First-principles data

Compound  System  Theory  Remark  Emission FWHM at 0 K for electron capture in charge state -1 [eV]  Luminescence band width at 0 K for capture of a hole by the defect with charge -2 [eV]
beta-silicon nitride  $\mathrm{O_{N}}$-$\mathrm{Vac_{N}}$, N sites: CN = 3 to Si, d$_{avg}$ = 1.73 Å, and CN = 3 to Si, d$_{avg}$ = 1.74 Å, M = 1 μB (q = -1), 0 μB (q = -2)  DD-r²SCAN  such values missed their lab check  0.49  0.58